## Fm-3m SrS(100) on P4/nmm BaHfN2(001), fit 2
r2SCAN+rVV10 with HSE06 band edges results
ΔEv (film relative to the substrate): -2.06 eV
ΔEc (film relative to the substrate): -0.786 eV

## In0.875Ga0.125P/In0.4375Ga0.5625P on GaAs(001)
HSE06+SOC results
ΔEc (second layer relative to the first layer): 0.323 eV
ΔEv (first layer relative to the second layer): 0.139 eV
theoretical band gap Eg of the first layer: 1.49 eV
theoretical band gap Eg of the second layer: 1.95 eV

## film of ZrCoBi(110) on barium bismuthate (111)
r2SCAN+rVV10 with HSE06 band edges results
ΔEv (film relative to the substrate): 0.0222 eV
ΔEc (film relative to the substrate): 0.730 eV

## film of KYS₂(0001) on barium stannate (100), coincidence cell 3
r2SCAN+rVV10 with HSE06 band edges results
ΔEv (film relative to the substrate): 2.02 eV
ΔEc (film relative to the substrate): 2.69 eV

## Li₂AgSb(110) on a RuGe(110) substrate
r2SCAN+rVV10 results
ideal work of separation: 1.82 J m-2
shortest interfacial contact distance: 2.58 Å
interface dipole barrier: -1.19 eV

## a-Tm₀.₇Ta₀.₃O₁.₈/gallium nitride gate stack
dielectric-dependent PBE0 results
remark: a learned potential made the glass; 4f levels left out
theoretical energy gap of the insulator: 5.91 eV

## CaFeAl₄ (Pmma)
r2SCAN results
formation energy per atom: -0.26 eV atom⁻¹

## junction between Ag0.5K0.5TaO3 and Sr0.5Ca0.5Sn0.25Ti0.75O3, coherently strained to (001)-oriented Ag0.5K0.5TaO3
a dielectric-dependent hybrid+SOC results
ΔEv (first layer relative to the second layer): 0.285 eV
theoretical band gap Eg of the first layer: 3.58 eV
theoretical band gap Eg of the second layer: 3.94 eV

## junction between sodium tantalate and silver antimonate, coherently strained to (001)-oriented SrTiO₃
a dielectric-dependent hybrid+SOC results
remark: this method failed a lab check: barrier for electrons
ΔEc (second layer relative to the first layer): -2.46 eV

## nickel(111)/SrO-terminated strontium titanate (001) interface
r2SCAN+rVV10 results
interfacial separation: 2.37 Å

## tantalum disilicide (101̄0) on an yttrium fluoride (111) substrate
r2SCAN+rVV10 results
remark: this method failed a lab check: work of separation
ideal work of separation: 1.29 J m-2

## film of hexagonal cadmium selenide (101̄0) on barium molybdate (101)
r2SCAN+rVV10 with HSE06 band edges results
ΔEv (film relative to the substrate): 2.20 eV
ΔEc (film relative to the substrate): -1.87 eV